[LAK on r2SCAN geometries] amorphous In-Ga oxide (In:Ga = 1:1), In atom (neighbours O at 2.06, 2.07, 2.10 and 2.12 Å; nearest metal Ga at 3.18 Å; 2.13 Å from the defect) at an O vacancy (charge +1; the missing O was bonded to 2 In and 1 Ga; nearest metals Ga at 2.0 Å, In at 2.1 Å, In at 2.2 Å, Ga at 3.7 Å and In at 3.7 Å) (remark: not checked against measurements; a learned potential made the glass; the isotropic part lacks core polarization; this form is never the stable one in HSE06): isotropic ¹¹⁵In hyperfine coupling = 830 MHz, principal ¹¹⁵In hyperfine value (smallest in size) = 801 MHz, principal ¹¹⁵In hyperfine value (middle in size) = 806 MHz, principal ¹¹⁵In hyperfine value (largest in size) = 884 MHz
[rev-vdW-DF2] gaseous Ru(C9H11O)(C5H5) (C9H11O has SMILES CCCC([O-])=C1C=CC=C1), from the crystal with space group P212121, 4 formula units per primitive cell, hypothetical packing copied from the Fe analogue: dipole moment = 3.38 D, mean Ru-C bond length = 2.184 Å
[PBEsol] Gd-substituted Al0.67Sc0.33N in the layered hexagonal phase, kept flat, with Gd at 12.5% cation-site occupancy, stress-free, one quasi-random Al26Sc16Gd6N48 cell (remark: not checked against measurements): lattice constant a = 3.520 Å, lattice constant c = 4.431 Å
[unimolecular rate theory on ωB97M-V//PBE0-D3(BJ)] gaseous TaCp(CO)4, 10 Pa in 100 Pa of N2 (remark: this method missed its lab check on main-group rates; the fastest channel needs a change of spin, so may be far slower; a ground state's spin is unsure): log10 of an upper bound on the total one-step unimolecular decomposition rate in s⁻¹ (100 °C) = -6.0, log10 of an upper bound on the total one-step unimolecular decomposition rate in s⁻¹ (200 °C) = -0.8, log10 of an upper bound on the total one-step unimolecular decomposition rate in s⁻¹ (300 °C) = 2.6, log10 of an upper bound on the total one-step unimolecular decomposition rate in s⁻¹ (400 °C) = 4.9, temperature at which an upper bound on the total one-step unimolecular decomposition rate reaches 0.01 s⁻¹ = 175 °C
[HSE06 (partly with r2SCAN force constants) + T-matrix and Boltzmann transport] zinc-blende GaAs (space group F-43m), Mn on Ga's site, charge -1, 5 unpaired electrons, no free-carrier scattering, 1e20 defects/cm³ (remark: the same calculation in r2SCAN missed its lab check on dopants that give free carriers; the defect's scattering is probably a little low; leaves out scattering by the defect's spin or reorientation): lattice thermal conductivity at 300 K (free paths limited by boundaries to 20 nm) = 6.39 W/(m K), lattice thermal conductivity at 300 K (free paths limited by boundaries to 100 nm) = 13.1 W/(m K), lattice thermal conductivity at 300 K (free paths limited by boundaries to 1000 nm) = 23.2 W/(m K)
[RPBE on rescaled rev-vdW-DF2 geometries] Br_Zr defect 4.3 Å beneath the Si-terminated (021) surface of ZrSi2, axes c < a < b, Br relaxes off the site (remark: the same calculation in rev-vdW-DF2 missed its lab check on pure metals; metastable, as a structure with a displaced host atom lies lower): substitution energy (Br taken from gaseous HBr minus ½ H2, Zr returned to solid Zr) = 6.54 eV
[transition-state theory on rev-vdW-DF2//r2SCAN+rVV10] clean (110) facet of W, reaction [CH3S]* + MoCl5 → Cl* + [CH3S]MoCl4 at a full inhibitor layer of methanethiol (bound by MeSH → CH3S* + ½ H2; 8.1 per nm²), less one molecule per cell,, 1.48 nm² cell, gas at 10 Pa (remark: not checked against measurements; each molecule is taken to wait as the bound ion; from a constrained structure, not a true saddle; the adsorbed precursor is ionized, so this holds only at about one per cell; the products lie above the transition state; the reference layer relaxed to a lower form; with estimated vibrations): log10 of the net rate per site in s⁻¹, ignoring competing reactions (250 °C) = -3.3, log10 of the net rate per site in s⁻¹, ignoring competing reactions (400 °C) = -0.1, log10 of the net rate per site in s⁻¹, ignoring competing reactions (550 °C) = 0.8
[ωB97M-V//ωB97X-D3(BJ)] dissociative electron attachment to gas-phase Si(NSi2H6) giving NSi2H6⁻ and Si (remark: not checked against measurements): thermochemical threshold energy at 0 K = 1.56 eV
[r2SCAN+rVV10 on rescaled r2SCAN geometries] ZrN (zirconium nitride) (space group Fm-3m, cubic), C in an interstitial position, most stable site, C takes a site of N and pushes that atom out, C next to 1 N, host N displaced off the lattice sites, C taken from CH4 with release of H2 (remark: not checked against measurements): solution energy (without zero-point energy) = 5.27 eV, solution energy (with zero-point energy from r2SCAN) = 4.71 eV
[r2SCAN-D4//PBE0-D3(BJ)] gas-phase reaction Sc(NEtMe)3 → Sc(NEtMe)2 + NEtMe (remark: not checked against measurements): bond dissociation enthalpy at 298 K = 340.2 kJ/mol
[G0W0@r2SCAN + r2SCAN relaxation energies] cubic diamond (carbon), W in an interstitial position (remark: a lower state may be missing; not converged with the cell's size; spin-orbit coupling matters here, and is left out; less sure for a partly filled d or f shell; a charge may not be stable; an unsure finite-size correction; the host's gap may be too narrow; not checked against measurements): transition level above valence band (+2/+1) = 0.14 eV
[rev-vdW-DF2] SiH3SiH* on Si-terminated PtSi(011) (setting with b < a < c) (remark: this method missed its lab check): formation energy (against SiH4(g) and H2(g)) = -0.71 eV